DFT results

Formula  Space group  Method  Enthalpy of formation [eV/atom]
CoNiGeSi  Pmn21  PBEsol  -0.48